At the r2SCAN level, O-vacancy defect in a-InGaZnO4 cooled at 270 K ps⁻¹ (168-atom supercell, sample 5) (remark: a learned potential made the glass; not checked against measurements) shows a mean energy over all O sites, relative to the most stable form found (charge +2, each only locally relaxed) of 1.02 eV and a standard deviation of the energy over all O sites (charge +2, each only locally relaxed) of 0.62 eV.